phonons alone in PBEsol, at 300 K gives Zr6CoSb2 (space group P-62m) a mean free path of electrons at 300 K of 3.8 nm.